Calculated properties

bare (11-20) face of 4H-SiC, etch step CF3I(g) → CF2 (near the surface, with no covalent bond to it) + F (on 1 Si) + I (on 1 C and 1 Si) (CF3I breaking its C-I bond), cell area 1.07 nm² by r2SCAN+rVV10 (remark: not checked against measurements) -> activation barrier relative to the adsorbed state 0.31 eV, transition state energy with respect to the separated reactants -0.72 eV, reverse barrier 0.81 eV
hydrogen-terminated germanium (110) with one Ge-H bond per top-layer atom, etch step (*Ge)(*GeH)2Ge(OH) + HF(g) → (*Ge)(*GeH)GeF(OH) + *GeH2 (HF breaking the Ge-Ge chain bond), in-plane cell area of 1.36 nm² by rev-vdW-DF2//r2SCAN+rVV10 (remark: r2SCAN+rVV10 missed its lab check on barriers) -> activation barrier relative to the adsorbed reactants 2.00 eV, TS energy relative to isolated reactants 1.48 eV, reverse barrier 0.95 eV
(101) face of low cristobalite (SiO2) bearing 4.9 F atoms per nm², etch step (*O)2SiF2 + Cl2(g) → (*O)SiClF2 + *OCl (Cl2 breaking the Si-O back bond; once the site has reacted with 1 HF), in-plane cell area of 1.63 nm² by HSE06-D3(BJ)//r2SCAN+rVV10 with a CCSD(T) cluster correction (remark: r2SCAN+rVV10 missed its lab check on barriers; a higher saddle may lie on the way; a lower path may exist) -> activation barrier relative to the adsorbed reactants 3.34 eV, TS energy relative to isolated reactants 3.07 eV, reverse barrier 1.89 eV, overall activation barrier ΔE‡ (largest uphill difference between any state and a subsequent one) 3.34 eV
clean Si(111)-(2×2) adatom reconstruction, reaction Si3H8(g) → Si2H5* + SiH3* (dissociative adsorption; Si2H5 goes to the Si adatom and SiH3 to the Si rest atom) at an adatom and the nearest rest atom (bare Si and bare Si), simulation cell of area 1.54 nm² by HSE06-D3(BJ)//r2SCAN+rVV10 (remark: r2SCAN+rVV10 missed its lab check on barriers) -> energy barrier relative to the adsorbed reactants 0.50 eV, TS energy relative to isolated reactants -0.25 eV, reverse barrier 2.25 eV, overall ΔE‡ (greatest rise from any state to any that follows it) 0.50 eV
amorphous InGaZnO4, reaction Zn-O + H2S → Zn-SH + H-O of one molecule with one Zn-O bond, at the bond with the lowest transition state found by r2SCAN+rVV10 (remark: barely checked against measurements; a learned potential made the glass; probably about 0.2 eV too low, to judge by coupled cluster on molecules; the search is unsure in glasses with a metal; the molecule may have easier ways to react; the attacked bond doesn't fully break; includes the molecule's move from another atom, where it may react more easily) -> ETS − E(lowest state of the molecule beside the bond) 0.19 eV
(110) surface of MgF2, ligand transfer F* + SiBr4 → Br* + SiFBr3, which hands Br to a top Mg atom (originally bonded to 5 F), cell area 1.58 nm² by ωB97M-V//r2SCAN+rVV10 (remark: r2SCAN+rVV10 missed its lab check on barriers) -> activation barrier relative to the adsorbed state 0.66 eV, transition state energy with respect to the separated reactants -0.10 eV, transition-state energy relative to the adsorbed products 0.54 eV
H-saturated diamond(100)-(2×1) dimer rows, one H per dimer atom, etch step (*C)2(*CH)CH + I(g) → (*C)2(*CH)C• + HI(g) (I• taking H), cell area 1.01 nm² by RPBE//r2SCAN+rVV10 (remark: r2SCAN+rVV10 missed its lab check on barriers; no saddle was found; semilocal DFT tends to lower or remove radicals' barriers; the gas has taken charge in one state, which semilocal DFT tends to put too low) -> activation barrier relative to the adsorbed state 1.42 eV
amorphous SiC:H dielectric whose H atomic fraction is 42% (represented by Si40C44H60), reaction Si-C + HBr → Si-Br + H-C of one molecule with one Si-C bond, at the bond with the lowest-energy activated complex found by r2SCAN+rVV10 (remark: barely checked against measurements; the glass is a bond-switching model; probably about 0.2 eV too low, to judge by coupled cluster on molecules; counts from a state in which the molecule or bond has already parted; the molecule is no longer intact at the start) -> ETS − E(lowest state of the molecule beside the bond) 0.52 eV
bixbyite In2O3(111) with a bridging hydroxyl coverage of 3.4 OH/nm², reaction O-H* + Sn(tBu)(NMe2)3 → O-Sn(tBu)(NMe2)2* + HNMe2 (first ligand exchange), surface supercell of 1.78 nm² by r2SCAN+rVV10 (remark: this method missed its lab check on barriers) -> activation barrier relative to the adsorbed state 0.07 eV, ETS relative to separated reactants -1.79 eV, energy barrier of the reverse surface reaction, from adsorbed products 0.12 eV
β-Si3N4(10-10) with surface group densities of 4.5 nm⁻² for NH2 and 4.5 nm⁻² for NH, etch step (*N)Si(OH)3 + H2O(g) → *NH + Si(OH)4(g) (H2O breaking the last Si-N back bond; once the site has reacted with 2 H2O; the site also has a dative bond to *NH2), in-plane cell area of 1.32 nm² by r2SCAN+rVV10 (remark: this method missed its lab check on barriers; a barrierless path may exist; a higher saddle may lie on the way; a lower path may exist) -> activation barrier relative to the adsorbed reactants 1.15 eV, TS energy relative to isolated reactants 0.40 eV, backward activation energy Ea,b (adsorbed products as reference) 2.04 eV, maximum energy increase from any state to any later state along the reaction path, counting desorption 1.43 eV
clean NiO(100) slab, etch step *OH + *OH → *O + H2O(g) (H2O forming from OH and a neighbouring OH; once the site has reacted with 2 HBr), cell area 1.38 nm² by RPBE//r2SCAN+rVV10 (remark: not checked against measurements; no Hubbard U; the initial surface may have a lower form) -> ΔE‡ 0.83 eV, transition-state energy relative to the adsorbed products 0.12 eV
H-covered AlN(000-1), reaction AlCH3(g) + H* → AlH(CH3)* (insertion in a surface bond) at a surface N atom, H on three top atoms in four, 1.00 nm² cell by RPBE//r2SCAN+rVV10 (remark: not checked against measurements) -> energy barrier relative to the adsorbed reactants 0.75 eV, TS energy relative to isolated reactants -0.09 eV, reverse barrier 2.02 eV
hydroxylated β-Ga2O3(010), with 5.8 terminal OH and 5.8 bridging OH per nm², reaction O-H* + Ga(tBu)3 → O-Ga(tBu)2* + isobutane (first ligand exchange), 1.37 nm² cell by rev-vdW-DF2//r2SCAN+rVV10 (remark: r2SCAN+rVV10 missed its lab check on barriers; a lower path may exist) -> activation barrier relative to the adsorbed state 0.93 eV, ETS relative to separated reactants 0.02 eV, energy barrier of the reverse surface reaction, from adsorbed products 2.27 eV, energetic span δE, max(Ej − Ei) with state j after state i, desorption included 0.93 eV
single-layer MoS2 with one upper-sublayer S vacancy per 16 upper-sublayer S atoms, etch step SF4(g) → F (on 3 Mo) + SF3 (near the surface, with no covalent bond to it) (SF4 breaking its S-F bond), in-plane cell area of 1.40 nm² by rev-vdW-DF2//r2SCAN+rVV10 (remark: not checked against measurements; the path was followed in a higher electronic state) -> activation barrier relative to the adsorbed reactants 0.61 eV, TS energy relative to isolated reactants 0.31 eV, reverse barrier 1.04 eV, overall activation barrier ΔE‡ (largest uphill difference between any state and a subsequent one) 0.61 eV
bare GaP (110) surface, reaction H2O(g) → OH* + H* (dissociative adsorption; OH goes to the Ga atom and H to the P atom) at two bonded surface atoms (bare Ga and bare P), simulation cell of area 1.25 nm² by HSE06-D3(BJ)//r2SCAN+rVV10 (remark: r2SCAN+rVV10 missed its lab check on barriers) -> energy barrier relative to the adsorbed reactants 1.60 eV, TS energy relative to isolated reactants 0.56 eV, reverse barrier 1.29 eV
GaN(0001) with 3 Cl per 4 outermost Ga atoms, etch step *GaCl + *N + HF(g) + HF(g) → *GaCl-F + *N-H + HF(g), where F is shared with Ga and Ga (HF splitting its H-F bond over GaCl and N, with a second HF as the proton's relay), starting geometry around one N atom: N-Ga bonds of 1.93, 1.94, 1.95 and 1.98 Å, in a cell of 1.05 nm² by rev-vdW-DF2//r2SCAN+rVV10 (remark: not checked against measurements; a higher saddle may lie on the way; other bonds change too; the polar slab has an unscreened field; the saddle covers only a later part of the step) -> activation barrier relative to the adsorbed state 1.84 eV, transition state energy with respect to the separated reactants 1.13 eV, highest overall barrier between any state and a later state, with the desorption step counted 1.84 eV
hydroxylated wurtzite ZnO(0001) with 5.6×10¹⁴ cm⁻² bridging OH groups, reaction O-Ga(NMe2)2* + H2O → O-Ga(NMe2)(OH)* + HNMe2 (co-reactant's ligand exchange; following O-H* + Ga(NMe2)3 → O-Ga(NMe2)2* + HNMe2; the grafted Ga is bonded to one O and one OH of the surface), surface supercell of 1.08 nm² by RPBE//r2SCAN+rVV10 (remark: r2SCAN+rVV10 missed its lab check on barriers; a higher saddle may lie on the way; a lower path may exist; the barrier may be largely the molecule's release from another site; the polar slab has an unscreened field) -> activation barrier relative to the adsorbed state 1.09 eV, ETS relative to separated reactants 0.42 eV, energy barrier of the reverse surface reaction, from adsorbed products 0.33 eV
ZnSnO3 with an amorphous structure, reaction Zn-O + H2O → Zn-OH + H-O of one molecule with one Zn-O bond, one typical reaction site, bond length 1.99 Å, first shell of the attacked Zn: 4 O, of the leaving O: 4 Zn at 90°, 109° and 113° to the bond by rev-vdW-DF2 on r2SCAN+rVV10 geometries (remark: barely checked against measurements; a learned potential made the glass; other bonds change too; probably about 0.2 eV too low, to judge by coupled cluster on molecules; the search is unsure in glasses with a metal; includes the molecule's move from another atom, where it may react more easily) -> ETS − E(lowest state of the molecule beside the bond) 2.08 eV
amorphous AlOF, ligand transfer F* + AlH(CH3)2 → H* + AlF(CH3)2, which hands H to a top Al atom (originally bonded to 4 F and 2 O), 1.39 nm² cell by HSE06-D3(BJ)//r2SCAN+rVV10 (remark: r2SCAN+rVV10 missed its lab check on barriers; a higher saddle may lie on the way; a lower path may exist; one site of one small amorphous model; the barrier may be largely the molecule's release from another site; the saddle may be that of another motion; the starting site has a lower form) -> activation barrier relative to the adsorbed state 1.71 eV, transition state energy with respect to the separated reactants -0.30 eV, transition-state energy relative to the adsorbed products 1.39 eV
bare monoclinic WO3(001), etch step F2(g) → F (on 1 O) + F (on 1 W) (F2 breaking its F-F bond), 1.08 nm² cell by r2SCAN+rVV10 (remark: not checked against measurements; a lower path may exist) -> activation barrier relative to the adsorbed state 0.11 eV, transition state energy with respect to the separated reactants -0.21 eV, reverse barrier 1.35 eV, Ea,overall (largest rise from any state to a later one) 0.11 eV
H-covered Si0.5Ge0.5(100) surface (2×1, 1 H on each dimer atom), etch step (*Ge)(*Si)SiH2 → the surface without it + SiH2(g) (SiH2 leaving; once the site has reacted with 1 H2), at the Si that starts bonded to H at 1.49, H at 1.49, Si at 2.35 and Ge at 2.39 Å, whose 2.39 Å bond breaks, whose 2.35 Å bond breaks, 1.22 nm² cell by HSE06-D3(BJ)//r2SCAN+rVV10 (remark: r2SCAN+rVV10 missed its lab check on barriers; no saddle was found; one random arrangement of the alloy) -> kinetic barrier 4.92 eV
hydroxylated hexagonal La2O3(0001), with 10.0 OH per nm², etch step *La + *OH + HF(g) → *La-F + H2O(g) (HF turning OH into H2O), 1.20 nm² cell by RPBE//r2SCAN+rVV10 (remark: not checked against measurements; a higher saddle may lie on the way; the saddle covers only a later part of the step; the surface has many forms, and lower ones may exist; the surface is metastable, as it has a lower form) -> barrier height above the first point on the reaction path 0.38 eV, TS energy relative to isolated reactants -0.80 eV
(100) surface of HfF4, ligand transfer F* + SiCl4 → Cl* + SiFCl3, which hands Cl to a top Hf atom (originally bonded to 6 F; already with 2 Cl in place of as many F), cell area 1.52 nm² by rev-vdW-DF2//r2SCAN+rVV10 (remark: r2SCAN+rVV10 missed its lab check on barriers) -> activation barrier relative to the adsorbed state 1.43 eV, transition state energy with respect to the separated reactants 1.14 eV, highest overall barrier between any state and a later state, with the desorption step counted 1.43 eV
bare W(110) surface, reaction InMe3 → InMe2* + Me* (dissociative adsorption), surface supercell of 1.13 nm² by r2SCAN+rVV10 (remark: this method missed its lab check on barriers; no saddle was found) -> activation energy relative to the initial point of the path 0.00 eV